At the PBEsol on HSE06 geometries level, O on N's site next to Si on B's site in BN in F-43m (charge +1, spin 1/2, about Cs symmetry, nucleus: N with 4 B at 1.51 to 1.57 Å, 1.51 Å from the atom with the most spin, mean of 2 alike) (remark: this charge is never the stable one) shows an isotropic ¹⁴N hyperfine coupling a of 3.68 MHz, an axial ¹⁴N hyperfine coupling b (A∥ = a + 2b) of 1.62 MHz, a quadrupole coupling eQVzz/h of ¹⁴N of 0.24 MHz and a net spin on the atom (in its Voronoi cell) of 0.033 electrons.